transition-state theory on ωB97M-V//r²SCAN+rVV10 gives MoOF4 adsorbed on a full inhibitor layer of (dimethylamino)trimethylsilane (bound by SiMe3(NMe2) + H* → SiC3H9* + C2H7N; 2.8 per nm²) on amorphous SiO2 surface bearing 4.1 OH groups per nm² (lateral cell area: 1.45 nm²) (remark: not checked against measurements; one patch of a glass that a learned potential made; the slab has a lower form; with estimated vibrations) a log10 k_des (k_des in s⁻¹) for desorption of the intact molecule at 250 °C of 12.5.

transition-state theory on optB88-vdW//r²SCAN+rVV10 predicts that WF6 adsorbed on a full inhibitor layer of bis(dimethylamino)dimethylsilane (bound by SiMe2(NMe2)2 + H* → SiC4H12N* + C2H7N; 1.8 per nm²) on amorphous Al2O3 with 7.2 OH per nm² (1.11 nm² cell) (remark: not checked against measurements; one patch of a glass that a learned potential made; the slab has a lower form; with estimated vibrations) has a log10 k_des (k_des in s⁻¹) for desorption of the intact molecule at 250 °C of 12.2 and a log10 k_des (k_des in s⁻¹) for desorption of the intact molecule at 400 °C of 12.9.

transition-state theory on optB88-vdW//r²SCAN+rVV10 predicts that MoO2Cl2 adsorbed on a full inhibitor layer of benzotriazole (bound by benzotriazole → C6H4N3* + ½ H2; 5.0 per nm²), less one molecule per cell, on clean TiN(100) surface (lateral cell area: 1.78 nm²) (remark: not checked against measurements; it binds more strongly between the inhibitors; its electronic state is in doubt; with estimated vibrations) has a log10 k_des (k_des in s⁻¹) for desorption of the intact molecule at 250 °C of 12.9.

transition-state theory on optB88-vdW//r²SCAN+rVV10 predicts that (1-ethyl-1,4-cyclohexadiene)(ethylbenzene)ruthenium adsorbed on a full inhibitor layer of ethanol (bound by EtOH → C2H5O* + ½ H2; 5.7 per nm²), less one molecule per cell, on bare Ru(0001) (1.57 nm² cell) (remark: not checked against measurements; the inhibitors move aside, over an unknown barrier; with estimated vibrations) has a log10 k_des (k_des in s⁻¹) for desorption of the intact molecule at 150 °C of 10.1, a log10 k_des (k_des in s⁻¹) for desorption of the intact molecule at 250 °C of 11.8 and a log10 k_des (k_des in s⁻¹) for desorption of the intact molecule at 350 °C of 13.0.